DFT results

InSrBaSbO6 (space group F-43m) / r²SCAN+rVV10 / modulus of rigidity (G): 91 GPa / elastic modulus (E): 229 GPa
Sc6Sb5Se (space group C2/m) / r2SCAN meta-GGA / average volume per atom: 24.6 Å³/atom